Calculated properties

IrAg8 (I4/mmm), (301) surface
functional: r2SCAN
surface energy: 1.03 J/m2